{"formula": "amorphous In-Ga-Zn-O (In:Ga:Zn = 1:3:2)", "case": "O atom (bonded to 1 In, 1 Ga and 1 Zn at 1.81 to 2.10 Å), defect-free, quenched sample 5", "xc": "r2SCAN with semicore states", "remark": "such values missed their lab check; a learned potential made the glass", "quadrupole coupling C_Q of ¹⁷O [MHz]": 4.39}